Computed values

Task: estimate the TPSSh result for InAl<sub>2</sub>NP<sub>2</sub> (I-4m2, No. 119).
Answer: computed E<sub>g</sub>^dir 0.915 eV

Q: What does DFT (r2SCAN) give for LaCuBN (P4/nmm, No. 129) (remark: doubtful: two programs disagree under PBEsol)?
A: The c lattice constant is 7.843 Å.

Q: What does DFT (PBEsol) give for ZrSc<sub>7</sub>Sb<sub>4</sub> (I-42m, No. 121)?
A: The electronic density of states near the Fermi level (within about 0.4 eV) is 0.849 states/eV per atom.

As measured, NbSi2 (P6222) has a formation enthalpy of -138.2 kJ/mol.
Q: What does RPA@r2SCAN give for C40 NbSi<sub>2</sub> (P6<sub>2</sub>22, No. 180)?
A: The formation enthalpy is -0.51 eV per atom.

Q: What does rVV10 give for LiTeO3F (C2/m)?
A: The highest Γ-point phonon frequency of the simulation cell is 818.8 cm-1.

Task: estimate the rVV10 result for VCl2 (C2/m) (+1.5% shear strain between [010] and [001]).
Answer: highest Γ-point phonon frequency of the simulation cell 303.5 cm-1, maximum site-projected spin moment 2.464 μ_B, strain-induced change in total energy 0.133 meV/atom and shearing stress 0.135 GPa

Task: estimate the MACE-MPA-0 (machine-learned potential) result for InZnRhO<sub>4</sub> (Imma, No. 74).
Answer: arithmetic mean of the Voigt and Reuss shear moduli 49.16 GPa, Hill Young's modulus E<sub>H</sub> 132.7 GPa, highest Γ-point phonon frequency of the simulation cell 549.9 cm-1, Poisson's ratio (Hill) 0.350, longitudinal sound velocity v<sub>l</sub> (polycrystalline) 5.652 km s⁻¹ and polycrystalline shear wave velocity 2.716 km s⁻¹

Q: What does DFT (PBEsol) give for KHfTe<sub>2</sub> (R3m, No. 160) (remark: doubtful: it relaxed to a cell whose proportions differ from the given one's by over 8%)?
A: The cell volume per atom is 29.9 Å³ per atom.

Q: What does PET-OMat-S (machine-learned potential) give for InGa<sub>3</sub>Al<sub>2</sub>N<sub>6</sub> (P3m1, No. 156) (remark: without LO-TO splitting)?
A: The ω<sub>max</sub>(Γ) is 768 cm-1.

Task: estimate the GAM result for BiSbSSe<sub>2</sub> (Cm, No. 8) (remark: doubtful).
Answer: ⟨ε<sub>∞</sub>⟩ 15.99 and isotropically averaged refractive index n(λ → ∞) 3.999

Task: estimate the EAM (force field) result for D022 TaAl<sub>3</sub> (I4/mmm, No. 139) (under biaxial strain of -1% in the (100) plane).
Answer: strain-induced change in total energy -0.818 meV/atom and mean in-plane stress σ<sub>∥</sub> (positive = tensile) 0.837 GPa

Task: estimate the DFT (PBEsol) result for ordered CsCl<sub>0.25</sub>Br<sub>0.75</sub> (Pm-3m, No. 221) (fixed Fr<sub>4</sub>ClBr<sub>3</sub> cell).
Answer: lowest optical phonon frequency at Γ (imaginary shown as negative) 27.40 cm-1, ⟨ε<sub>∞</sub>⟩ 2.524, isotropically averaged refractive index n(λ → ∞) 1.589 and birefringence (n<sub>e</sub> − n<sub>o</sub>) 0.000

Q: What does N12 give for Eu<sub>2</sub>FeH<sub>6</sub> (Fm-3m, No. 225) (under biaxial strain of -0.5% in the (001) plane)?
A: The maximum site-projected spin moment is 6.656 μ_B, the strain-induced change in total energy is 0.366 meV/atom and the mean in-plane stress σ<sub>∥</sub> (positive = tensile) is -0.710 GPa.

Task: estimate the PET-OMAD-S (machine-learned potential) result for K4CdBi2 (R-3m).
Answer: bulk elastic modulus 11 GPa

Task: estimate the DFT (PBEsol) result for MgAlB<sub>4</sub> (P6/mmm, No. 191).
Answer: formation enthalpy -0.16 eV per atom

Q: What does MACE-MPA-0 (machine-learned potential) give for wurtzite ZnTe (P6<sub>3</sub>mc, No. 186) (under biaxial strain of +1% in the (11-20) plane)?
A: The lowest optical phonon frequency at Γ (imaginary shown as negative) is 42.98 cm-1.

Q: What does DFT (r2SCAN) give for TiMnRhGe (F-43m) (-1.6% biaxial strain in the (001) plane) (remark: without LO-TO splitting)?
A: The ω<sub>max</sub>(Γ) is 284 cm-1.

Task: estimate the DFT (PBEsol) result for BaMoS<sub>4</sub> (I4<sub>1</sub>/a, No. 88).
Answer: lowest optical phonon frequency at Γ (imaginary shown as negative) -33.68 cm-1

Task: estimate the DFT (PBEsol) result for BaPb<sub>2</sub>V<sub>6</sub>O<sub>18</sub> (C2, No. 5) (remark: doubtful).
Answer: electron effective mass 3.35 mₑ

In experiments on unstrained MgO (Fm-3m), the band gap is 7.8 eV (direct).
Q: What does hybrid DFT (HSE06) give for h-MgO (P6<sub>3</sub>/mmc, No. 194) (under biaxial strain of +1.5% in the (11-20) plane)?
A: The computed E<sub>g</sub>^dir is 4.939 eV, the strain-induced change in total energy is 3.129 meV/atom and the mean in-plane stress σ<sub>∥</sub> (positive = tensile) is 3.047 GPa.

Task: estimate the OFR2 result for V<sub>2</sub>PdN (R3m, No. 160).
Answer: electronic density of states near the Fermi level (within about 0.2 eV) 0.675 states/eV per atom and Fermi-surface average of v<sub>F</sub> 2.984 10⁵ m/s

Q: What does MACE-MPA-0 (machine-learned potential) give for ZrWAlC (P-3m1)?
A: The arithmetic mean of the Voigt and Reuss shear moduli is 75.29 GPa, the Hill Young's modulus E<sub>H</sub> is 190.8 GPa, the elastic stiffness constant C<sub>11</sub> is 223.9 GPa, the elastic stiffness constant C<sub>12</sub> is 93.00 GPa, the elastic stiffness constant C<sub>13</sub> is 92.22 GPa and the elastic stiffness constant C<sub>33</sub> is 228.2 GPa.

Task: estimate the vdW-DF2 result for TaMo<sub>2</sub>N<sub>3</sub> (Amm2, No. 38).
Answer: formation enthalpy -0.51 eV per atom

Q: What does SCAN+rVV10 give for Ca<sub>2</sub>Rh<sub>2</sub>Ag (C2/m, No. 12)?
A: The electronic density of states near the Fermi level (within about 0.4 eV) is 0.641 states/eV per atom.

Q: What does hybrid DFT (HSE06) give for TaNb<sub>2</sub>SiC<sub>4</sub> (P3m1, No. 156) (P = 4.5 GPa)?
A: The cell volume per atom is 12.8 Å³ per atom.

Measurements on AlP (zincblende, F-43m) find a smallest direct gap of 3.63 eV (4 K, optical).
Q: What does hybrid DFT (HSE06) give for AlP (P4<sub>2</sub>/mnm, No. 136)?
A: The computed E<sub>g</sub>^dir is 2.582 eV.

Q: What does DFT (PBEsol) give for ordered Zn<sub>0.5</sub>Cd<sub>0.5</sub>HOF (Pm, No. 6)?
A: The cell volume per atom is 10.1 Å³ per atom.

Q: What does hybrid DFT (HSE06) give for ordered In<sub>0.5</sub>Ga<sub>0.25</sub>Al<sub>0.25</sub>N (P-42m, No. 111) (under biaxial strain of -3% in the (001) plane)?
A: The computed bandgap is 1.94 eV.

Task: estimate the DFT (PBEsol) result for LiSn<sub>2</sub>I<sub>5</sub> (C2, No. 5).
Answer: formation enthalpy -0.85 eV per atom

Task: estimate the HISS result for CdRhNiIn (F-43m, No. 216).
Answer: computed bandgap 0.00 eV

Task: estimate the r2SCAN+D3(BJ) result for ordered ZnI<sub>0.5</sub>Br<sub>1.5</sub> (P-4m2, No. 115).
Answer: electronic density of states near the Fermi level (within about 0.2 eV) 0.124 states/eV per atom

Q: What does DFT (r2SCAN) give for InAl<sub>2</sub>SbAs<sub>2</sub> (P3m1, No. 156)?
A: The polycrystalline shear wave velocity is 2.756 km s⁻¹ and the Θ<sub>D</sub> (elastic) is 304.6 K.